DFT results

amorphous In-Zn-O with In:Zn = 1:1, O atom (of a hydroxyl; neighbours Zn at 2.07 Å (which has 4 O), Zn at 2.07 Å (4 O), Zn at 2.07 Å (4 O); H at 0.987 Å; 0.99 Å from the defect) at interstitial H (charge +1; as a hydroxyl; nearest metals Zn at 2.3 Å, Zn at 2.3 Å, Zn at 2.6 Å, Zn at 2.9 Å and In at 3.0 Å), smeared by 1 eV, energy axis anchored to the peak position measured for ZnO; LAK with a full core hole on r2SCAN geometries (remark: not checked against measurements; a learned potential made the glass); O K-edge absorption cross section at the 1st of 2 peaks 1.55 Mb; O K-edge absorption cross section at the 2nd of 2 peaks 0.45 Mb
a-In–Ga–Zn–O with cation ratio In:Ga:Zn = 1:3:2, O atom (neighbours Ga at 1.86 Å (which has 5 O), Ga at 1.86 Å (5 O), Ga at 2.05 Å (6 O)), pristine, quenched model 5, 1 eV broadening, energies calibrated against the measured ZnO peak; r2SCAN with a full core hole (remark: not checked against measurements; a learned potential made the glass); O K-edge absorption cross section at the 1st of 3 peaks 0.98 Mb; O K-edge absorption cross section at the 2nd of 3 peaks 0.69 Mb; O K-edge NEXAFS cross section at the 3rd of 3 maxima 0.94 Mb
amorphous In-Ga-O with In:Ga = 1:5, O atom (neighbours Ga at 1.78 Å (which has 4 O), Ga at 1.79 Å (4 O); 3.26 Å from the defect) at an O vacancy (charge 0; the missing O was bonded to 1 In and 2 Ga; nearest metals Ga at 1.4 Å, In at 2.0 Å, Ga at 2.7 Å, Ga at 2.9 Å and Ga at 3.3 Å), smeared by 1 eV, energy axis anchored to the peak position measured for ZnO; r2SCAN with a full core hole (remark: not checked against measurements; a learned potential made the glass); O K-edge absorption cross section at the 1st of 2 peaks 0.95 Mb; O K-edge absorption cross section at the 2nd of 2 peaks 0.42 Mb
amorphous Ga-Zn-O with Ga:Zn = 1:1, O atom (of a hydroxyl; neighbours Ga at 1.98 Å (which has 5 O), Zn at 1.98 Å (4 O), Zn at 2.00 Å (4 O); H at 1.019 Å; 1.02 Å from the defect) at interstitial H (charge +1; as a hydroxyl; nearest metals Zn at 2.3 Å, Ga at 2.3 Å, Zn at 2.4 Å, Ga at 2.6 Å and Ga at 2.6 Å), smeared by 1 eV, energy axis anchored to the peak position measured for ZnO; r2SCAN with a full core hole (remark: not checked against measurements; a learned potential made the glass); cross-section at the top of the only O K-edge NEXAFS peak 1.78 Mb
amorphous In-Zn-O with In:Zn = 2:1, O atom (neighbours In at 2.08 Å (which has 5 O), In at 2.12 Å (6 O), In at 2.18 Å (6 O)), pristine, quenched model 8, 1 eV broadening, energies calibrated against the measured ZnO peak; LAK with a full core hole on r2SCAN geometries (remark: not checked against measurements; a learned potential made the glass); O K-edge absorption cross section at the 1st of 2 peaks 0.96 Mb; O K-edge absorption cross section at the 2nd of 2 peaks 0.64 Mb
amorphous Ga-Zn-O with Ga:Zn = 2:1, O atom (neighbours Ga at 1.82 Å (which has 4 O), Zn at 1.93 Å (4 O), Zn at 1.94 Å (4 O)), pristine, quenched model 2, 1 eV broadening, energies calibrated against the measured ZnO peak; r2SCAN with half a core hole (remark: not checked against measurements; a learned potential made the glass); O K-edge absorption cross section at the 1st of 2 peaks 1.45 Mb; O K-edge absorption cross section at the 2nd of 2 peaks 0.53 Mb
amorphous In-Zn-O with In:Zn = 1:5, O atom (neighbours Zn at 1.99 Å (which has 4 O), Zn at 2.02 Å (4 O), Zn at 2.02 Å (4 O), In at 2.21 Å (5 O); 2.44 Å from the defect) at an O vacancy (charge +2; the missing O was bonded to 2 In and 2 Zn; nearest metals Zn at 2.0 Å, In at 2.4 Å, Zn at 2.6 Å, In at 2.9 Å and Zn at 3.3 Å), smeared by 1 eV, energy axis anchored to the peak position measured for ZnO; LAK with a full core hole on r2SCAN geometries (remark: not checked against measurements; a learned potential made the glass); O K-edge absorption cross section at the 1st of 4 peaks 0.65 Mb; O K-edge absorption cross section at the 2nd of 4 peaks 0.80 Mb; O K-edge NEXAFS cross section at the 3rd of 4 maxima 0.69 Mb; oxygen K-edge X-ray absorption cross section at peak 4 of 4 0.43 Mb
amorphous InGaZnO4 (cooled at 270 K/ps), O atom (neighbours Ga at 1.85 Å (which has 4 O), Ga at 1.90 Å (4 O), Ga at 1.98 Å (5 O)), defect-free, quenched sample 6, 1 eV broadening, energy scale calibrated to ZnO's measured peak; r2SCAN with half a core hole (remark: not checked against measurements; a learned potential made the glass); O K-edge absorption cross section at the 1st of 4 peaks 1.01 Mb; O K-edge absorption cross section at the 2nd of 4 peaks 1.26 Mb; O K-edge NEXAFS cross section at the 3rd of 4 maxima 1.12 Mb; oxygen K-edge X-ray absorption cross section at peak 4 of 4 0.46 Mb
amorphous In-Ga-O with In:Ga = 1:2, O atom (of a hydroxyl; neighbours Ga at 1.91 Å (which has 5 O), Ga at 2.07 Å (5 O), In at 2.31 Å (6 O); H at 1.003 Å; 1.0 Å from the defect) at interstitial H (charge +1; as a hydroxyl; nearest metals Ga at 2.3 Å, Ga at 2.5 Å, Ga at 2.6 Å, In at 2.8 Å and In at 2.9 Å), smeared by 1 eV, energy axis anchored to the peak position measured for ZnO; r2SCAN with a full core hole (remark: not checked against measurements; a learned potential made the glass); O K-edge absorption cross section at the 1st of 2 peaks 1.55 Mb; O K-edge absorption cross section at the 2nd of 2 peaks 1.22 Mb
amorphous In-Ga oxide (In:Ga = 2:1), O atom (neighbours In at 2.03 Å (which has 5 O), In at 2.07 Å (6 O), In at 2.10 Å (6 O)), defect-free, quenched sample 4, 1 eV broadening, energy scale calibrated to ZnO's measured peak; LAK with a full core hole on r2SCAN geometries (remark: not checked against measurements; a learned potential made the glass); O K-edge absorption cross section at the 1st of 3 peaks 1.09 Mb; O K-edge absorption cross section at the 2nd of 3 peaks 0.77 Mb; O K-edge NEXAFS cross section at the 3rd of 3 maxima 0.74 Mb
a-In–Ga–Zn–O with cation ratio In:Ga:Zn = 3:2:1, mean spectrum of 8 random O atoms, pristine, quenched model 7, 1 eV broadening, energies calibrated against the measured ZnO peak; r2SCAN with half a core hole (remark: not checked against measurements; a learned potential made the glass); O K-edge absorption cross section at the 1st of 2 peaks 0.92 Mb; O K-edge absorption cross section at the 2nd of 2 peaks 0.88 Mb
a-In–Ga–Zn–O with cation ratio In:Ga:Zn = 3:1:2, O atom (neighbours Zn at 2.04 Å (which has 5 O), In at 2.06 Å (6 O), In at 2.13 Å (6 O), Ga at 2.25 Å (5 O)), pristine, quenched model 7, 1 eV broadening, energies calibrated against the measured ZnO peak; r2SCAN with a full core hole (remark: not checked against measurements; a learned potential made the glass); O K-edge absorption cross section at the 1st of 4 peaks 0.74 Mb; O K-edge absorption cross section at the 2nd of 4 peaks 0.81 Mb; O K-edge NEXAFS cross section at the 3rd of 4 maxima 0.92 Mb; oxygen K-edge X-ray absorption cross section at peak 4 of 4 0.66 Mb
amorphous In-Zn-O with In:Zn = 1:2, mean spectrum of 8 random O atoms, pristine, quenched model 6, 1 eV broadening, energies calibrated against the measured ZnO peak; LAK with a full core hole on r2SCAN geometries (remark: not checked against measurements; a learned potential made the glass); O K-edge absorption cross section at the 1st of 2 peaks 0.89 Mb; O K-edge absorption cross section at the 2nd of 2 peaks 0.77 Mb